r2SCAN gives SrRh4Si3 [P4/mmm] an unscreened Drude plasma energy of 4.25 eV, a lowest-energy plasmon of 17.05 eV, a plasmonic quality factor −ε_1/ε_2 at 633 nm of 0.02, a total solar absorptance of an opaque surface of 44 %, a VLT (10 nm film) of 28 % and a width of the hyperbolic region of 0.00 eV.
r²SCAN+U+rVV10 gives Rb3MnCl5 [I4/mcm] a conduction-band density-of-states effective mass of 5.6 m_0, a N_C (300 K) of 3.3e+20 cm⁻³, an energy of the next same-spin conduction band above the lowest conduction band of 0.02 eV, a m_h* of 15 m_0, an effective hole mass for density of states calculations of 15 m_0 and an effective DOS N_v (T = 300 K) of 1.4e+21 cm⁻³.
r2SCAN gives LaY2Cu [P4mm] a mean Bader effective charge Q_B of La of 0.62 e, a mean Bader effective charge Q_B of Y of 0.49 e and a mean Bader effective charge Q_B of Cu of -1.60 e.
r2SCAN gives Hf3RhCu2 [Cmmm] a volume per atom of 16.9 Å^3/atom.
r2SCAN gives NbPd2Cu2 [C2/m] an interband ε_2 averaged over 800–2500 nm of 34.
r2SCAN gives Rb2BaOsO6 [R-3] a calculated E_g (direct) of 1.36 eV and a calculated band gap including spin-orbit coupling of 1.30 eV.
r2SCAN gives WRu3 [Imm2] an unscreened Drude plasma energy of 6.50 eV, a smallest principal Drude plasma energy ħω_p of 6.03 eV, a lowest-energy plasmon of 10.85 eV, a total solar absorptance of an opaque surface of 31 %, a VLT (10 nm film) of 9 % and a width of the hyperbolic region of 0.00 eV.
r²SCAN shifted to the HSE06 gap predicts that Mg2Zn2As3 [C2/m] has a calculated offset of the absorption onset above the band gap of 0.30 eV, a direct absorption onset at α = 10 μm⁻¹ of 1.98 eV, an absorption coefficient at 589 nm from direct transitions of 12 per μm and an ideal solar cell efficiency η (thickness L = 0.5 μm, direct absorption) of 13.1 %.
r2SCAN gives La2MgPt4Sb3 [P-4m2] a ΔE_f of -1.04 eV per atom.
r²SCAN+rVV10 predicts that CuBi2 [C2/m] has an unscreened Drude plasma energy of 5.54 eV, a smallest principal Drude plasma energy ħω_p of 4.67 eV, a lowest-energy plasmon of 14.43 eV, a plasmonic quality factor −ε_1/ε_2 at 633 nm of 0.40, a total solar absorptance of an opaque surface of 29 % and a VLT (10 nm film) of 13 %.
r2SCAN predicts that Fe2Ni5Ir2 [C2/m] has a ΔE_f of -0.02 eV per atom.
r2SCAN gives Co2Ni7Pt2 [C2/m] a density of states at the Fermi energy of 1.06 per eV per atom.
r2SCAN gives Zr2AuN [Cmcm] a N(E_F) with SOC of 0.25 per eV per atom.
r²SCAN shifted to the HSE06 gap predicts that K2RaAm2O7 [I4/mmm] has an ordinary-ray index of refraction at a wavelength of 589 nm of 2.19 and a c-axis refractive index at 589 nm of 2.23.
r²SCAN shifted to the HSE06 gap predicts that CsHIF7 [P-1] has a n(0) of 1.55, an ion-clamped dielectric constant of 2.40, a real part of the complex refractive index at 589 nm of 1.57, a long-wavelength birefringence of 0.073, an optical anisotropy Δn (589 nm) of 0.076 and an Abbe number V_d of 45.
HSE06 predicts that Ra2Cu2CmNbO8 [P4/mmm] has a calculated E_g (direct) of 2.12 eV.